Computed values

formula  symmetry  case  theory  computed E_g [eV]
monoclinic copper nickel tin antimonide CuNi3Sn2Sb(010) surface  Cm, #8  9.9 Å film  HSE  0.00
rhombohedral gold tin antimonide Au2SnSb(11-20) surface  R-3m, #166  4.1 Å film  GGA-PBEsol  0.00
tetragonal intermetallic Zr2Co2Au(100) surface  P4/mbm, #127  3.4 Å film  GGA-PBEsol  0.00
tetragonal Ba2InO3Cl(100) surface  P4/nmm, #129  10.5 Å film  HSE  2.91
hexagonal calcium copper arsenide CaCuAs(11-20) surface  P-6m2, #187  6.1 Å film  r2SCAN+rVV10  0.00
orthorhombic SnGeSi(010) surface  Imma, #74  6.3 Å film, hydrogen-capped  HSE  0.92
Sc2ZrN3  Immm  (001) surface, 9.5 Å film  GGA-PBEsol  0.00
monoclinic potassium mercury chloride K2HgCl4(010) surface  C2/m, #12  10.4 Å film  DFT-LDA  2.60
monoclinic intermetallic Sc3Zn4Al2(010) surface  C2/m, #12  8.6 Å film  HSE  0.00
Mg3Zn2In  P4/mmm  -  HSE  0.00
ZrAuGa  Pnma  (010) surface, 8.0 Å film  HSE  0.00
orthorhombic Na2AgI2Cl  Immm, #71  -  DD-RSH-CAM  4.11